Mg2Pb5Se7 (P-1), neutral Se vacancy (site 4 of 4), 28-atom cell, from the pure elements by PET-OMat-S (machine-learned potential) -> formation energy 2.45 eV
CaFe4Al8 (C2/m), B_i⁰, vs. pure elements, 26 atoms/cell by optB88-vdW (remark: doubtful: it includes the strain energy of another functional's geometry) -> formation energy 1.53 eV
calcium sulfate (I41/a), Vac_S⁰, vs. pure elements, 24 atoms/cell by PBEsol -> formation energy 9.37 eV
CaBi2ZrO6 (R3), Vac_O⁰ (4-fold site), vs. pure elements, 30 atoms/cell by PBEsol -> formation energy 4.21 eV
Ir4InSe8 (I-4m2), In_i⁰, vs. pure elements, 26 atoms/cell by r2SCAN+SOC (remark: doubtful: it includes the strain energy of another functional's geometry) -> formation energy -0.43 eV
Ni4Cu3Al (Pmm2), Vac_Cu⁰ (site 3 of 3), vs. pure elements, 32 atoms/cell by LDA (remark: doubtful: it includes the strain energy of another functional's geometry) -> formation energy 1.71 eV
YbMgGe (Pnma), Vac_Ge⁰, vs. pure elements, 24 atoms/cell by r2SCAN (remark: doubtful) -> formation energy 3.01 eV
Fe8Pt (I4/mmm), neutral Pt-on-Fe antisite (next to 13 Fe and 1 Pt), 27-atom cell, Fe-rich by r2SCAN (remark: doubtful) -> formation energy 0.37 eV
ordered Mg0.4Cd0.6Se0.4Te0.6 (Cm), Vac_Mg⁰ (next to 3 Se and 1 Te), vs. pure elements, 30 atoms/cell by HSE06 (remark: doubtful: it includes the strain energy of another functional's geometry) -> formation energy 5.20 eV
ordered LaGa0.5Al3.5 (P-4m2), Vac_La⁰, vs. pure elements, 30 atoms/cell by PBEsol -> formation energy 3.26 eV
YScInN3 (C2), neutral Sc-on-Y antisite (site 2 of 2), 48-atom cell, from the pure elements by r2SCAN -> formation energy -0.33 eV
SrRh6SbAs3 (P-6m2), Vac_Rh⁰ (11-fold site), vs. pure elements, 33 atoms/cell by r2SCAN -> formation energy 0.92 eV
Ba2Pd4AuGe3 (P-4m2), Pd_Ge⁰ (4-fold site), vs. pure elements, 30 atoms/cell by PBEsol -> formation energy 0.16 eV
Y2Co2Ga (P4/mbm), Co_Ga⁰, vs. pure elements, 30 atoms/cell by HSE06 (remark: doubtful: it includes the strain energy of another functional's geometry) -> formation energy 0.83 eV
Ta2Mo (P-3m1), Vac_Mo⁰, 36-site supercell, μ_Ta at the Ta-rich limit by r2SCAN+SOC (remark: doubtful: it includes the strain energy of another functional's geometry) -> formation energy 3.47 eV
RuS, neutral Ru vacancy in a sheet, 36-atom cell, Ru-rich by vdW-DF3-opt2 (remark: doubtful: it includes the strain energy of another functional's geometry) -> formation energy 0.63 eV
SnSi3C (Cm), Vac_Sn⁰ (4-fold site), vs. pure elements, 30 atoms/cell by MACE-MPA-0 (machine-learned potential) -> formation energy -0.38 eV
Sr2AuIn6 (P-3), Vac_In⁰, vs. pure elements, 27 atoms/cell by WC (remark: doubtful: it includes the strain energy of another functional's geometry) -> formation energy 1.02 eV
CaCo2As2 (I4/mmm), neutral As vacancy, 25-atom cell, from the pure elements by r2SCAN -> formation energy 3.24 eV
Ga2Al4P3As3 (Pm), Ga_Al⁰ (site 1 of 4), vs. pure elements, 24 atoms/cell by PBEsol -> formation energy 0.32 eV
TaNb5As2P4 (Cm), neutral As vacancy (site 2 of 2), 36-atom cell, from the pure elements by PET-MAD-S 1.6 (machine-learned potential) -> formation energy 3.73 eV
Pd3Au7 (C2/m), Au_Pd⁰ (next to 10 Au and 2 Pd), 30-site supercell, μ_Au at the Au-rich limit by r2SCAN+SOC (remark: doubtful: it includes the strain energy of another functional's geometry) -> formation energy -0.15 eV
Ti2Rh9Zn (P4/mmm), neutral Rh vacancy (site 3 of 4), 48-atom cell, from the pure elements by PET-MAD-S 1.6 (machine-learned potential) -> formation energy 2.20 eV
Sr2Mg5In3 (P-4m2), In_Mg⁰ (site 4 of 4), vs. pure elements, 30 atoms/cell by HSE06 (remark: doubtful: it includes the strain energy of another functional's geometry) -> formation energy -0.82 eV